{"formula": "potassium difluoroiodate(100) surface", "sg": "Pca21, #29", "case": "4.1 Å film", "xc": "HSE", "E_surf [J/m2]": 0.16}
{"formula": "Rh2Pd(0001) surface", "sg": "P-3m1, #164", "case": "13.2 Å film", "xc": "TASK", "E_vac − EF [eV]": 4.80}
{"formula": "Ti2Rh6B(111) surface", "sg": "Fm-3m, #225", "case": "9.0 Å film", "xc": "BLYP", "electronic density of states near the Fermi level (within about 0.2 eV) [states/eV per atom]": 1.004}
{"formula": "La2RhCo3As4", "sg": "C222, #21", "xc": "GGA-PBEsol", "unit-cell edge length a [Å]": 5.898, "cell length b [Å]": 5.909, "lattice parameter c [Å]": 9.497}
{"formula": "Li2ReO3", "sg": "R-3c", "case": "Cr substituting for Re, 1 in 8", "xc": "r²SCAN", "energy of substitution [eV]": -3.45}
{"formula": "CaAuBiSe3(010) surface", "sg": "P21/m, #11", "case": "8.1 Å film", "xc": "HSEsol", "calculated smallest valence-to-conduction band gap at the same k-point [eV]": 1.784}
{"formula": "Y12SiGeTe6Se4", "sg": "C2/m, #12", "xc": "BEEF-vdW", "remark": "doubtful: it includes the strain energy of another functional's geometry", "formation energy from the elements [eV per atom]": -1.45}
{"formula": "Rb6TaNbSe6Te2", "sg": "Cm, #8", "xc": "GGA-PBEsol", "formation energy from the elements [eV per atom]": -0.99}
{"formula": "Sc3ZnO", "sg": "Pm-3m, #221", "xc": "r²SCAN", "unit-cell edge length a [Å]": 4.346}
{"formula": "Nb2Ni3Si", "sg": "P63/mmc", "case": "(10-10) surface, 12.5 Å film", "xc": "HSE", "calculated bandgap energy [eV]": 0.00}
{"formula": "lead telluride(11-20) surface", "sg": "P63/mmc, #194", "case": "9.0 Å film", "xc": "r²SCAN", "E_surf [J/m2]": 0.27}
{"formula": "PbSn4S5", "sg": "I4, #79", "xc": "MS1", "electron band mass [m0]": 0.21}
{"formula": "Ra2TeH2", "sg": "I4/mmm", "case": "(101) surface, 4.2 Å film", "xc": "HSE", "calculated bandgap energy [eV]": 2.68}
{"formula": "Fe2Co2Ni5Au3", "sg": "Cm, #8", "xc": "GGA-PBEsol", "atomic volume [Å³/atom]": 12.3}
{"formula": "InAl3As3P", "sg": "Pm", "xc": "GGA-PBEsol", "modulus of rigidity (Hill average) [GPa]": 37.24, "VRH Young's modulus [GPa]": 95.11, "mixing energy relative to InAl3As4 and InAl3P4 in the Pmm2 structure [meV per atom]": 3.421, "polycrystalline Poisson's ratio ν (Hill average)": 0.277, "Vickers hardness predicted by an empirical model [GPa]": 5.623, "longitudinal acoustic velocity (polycrystalline average) [km/s]": 5.494}
{"formula": "Y3Sc2InN6", "sg": "Pmm2, #25", "xc": "r²SCAN", "D_calc [g/cm3]": 5.784, "average nearest-neighbor distance [Å]": 2.328, "unit-cell edge length a [Å]": 3.343, "cell length b [Å]": 4.766, "lattice parameter c [Å]": 10.01, "mean interatomic distance between scandium and its 6 nearest neighbouring atoms [Å]": 2.318}
{"formula": "Sc8Hf2Zr", "sg": "P-1, #2", "case": "Nb at the Sc position (next to 2 Hf, 9 Sc and 1 Zr), 1 in 24", "xc": "r²SCAN", "energy of substitution [eV]": 0.35}
{"formula": "ZrTi2Pt9", "sg": "P4/mmm, #123", "case": "neutral missing Pt atom (site 4 of 4), 24-atom cell", "xc": "optB88-vdW", "remark": "doubtful: the average over energy may be far from the value at the Fermi level itself, and can even change the other way", "electronic density of states near the Fermi level (within about 0.4 eV) [states/eV per atom]": 0.604}
{"formula": "AgCuHgGeSe4", "sg": "I-4, #82", "xc": "r²SCAN", "unit-cell edge length a [Å]": 5.919, "lattice parameter c [Å]": 11.33}
{"formula": "Ag2TlAsS4(001) surface", "sg": "I222, #23", "case": "12.1 Å film", "xc": "WC", "E_vac − E_CBM [eV]": 4.20}
{"formula": "Hf2Zr2VN5", "sg": "R-3m, #166", "case": "B at the N position (next to 3 Hf and 3 Zr), 1 in 20", "xc": "HISS", "total spin magnetic moment of the cell [Bohr magnetons]": 10.88, "maximum local spin moment [Bohr magnetons]": 2.270}
{"formula": "MoNi2Zn", "case": "(110) film, about 7 Å thick, with Cr for the outermost Mo", "xc": "DFT-LDA", "net spin moment [Bohr magnetons per atom]": 0.32}
{"formula": "Fr2NaFeCl6", "sg": "Fm-3m, #225", "xc": "r²SCAN", "maximum local spin moment [Bohr magnetons]": 4.073}
{"formula": "NbSe2Br2", "sg": "C2/m", "case": "sheet, 1 layer", "xc": "MS1", "remark": "doubtful: it includes the strain energy of another functional's geometry", "formation energy from the elements [eV per atom]": -0.82}
{"formula": "Zr2Ti3Ge4", "sg": "P21/c", "xc": "GGA-PBEsol", "lowest optical phonon frequency at Γ (imaginary shown as negative) [cm⁻¹]": 112.6}
{"formula": "PtCu3", "sg": "Pm-3m, #221", "case": "Co at the Pt position, 1 in 8", "xc": "GGA-PBEsol", "energy of substitution [eV]": 1.37}
{"formula": "RbAg3Te2", "sg": "P-3m1, #164", "case": "neutral antisite Te on the Ag sublattice, 36-atom cell", "xc": "r²SCAN", "total spin magnetic moment of the cell [Bohr magnetons]": 1, "maximum local spin moment [Bohr magnetons]": 0.234}
{"formula": "Ta5WMo4(110) surface", "sg": "P4/mmm, #123", "case": "6.8 Å film", "xc": "HSE", "remark": "doubtful", "electronic density of states near the Fermi level (within about 0.2 eV) [states/eV per atom]": 0.744}
{"formula": "VTi3C3N(11-20) surface", "sg": "R3m, #160", "case": "4.5 Å film", "xc": "HISS", "electronic density of states near the Fermi level (within about 0.2 eV) [states/eV per atom]": 0.221}
{"formula": "Fe3Co2Ni", "sg": "P3m1, #156", "xc": "GGA-PBEsol", "remark": "not the ground state", "net spin moment [Bohr magnetons per atom]": 1.28}
{"formula": "Au3Cu7Ga4", "sg": "P-1, #2", "case": "neutral missing Cu atom (next to 1 Au, 6 Cu and 4 Ga), 28-atom cell, from the pure elements", "xc": "GGA-PBEsol", "energy of formation [eV]": 0.29}
{"formula": "NpOSe(100) surface", "sg": "P4/nmm, #129", "case": "9.5 Å film", "xc": "PBEsol+U", "ionization energy [eV]": 5.10}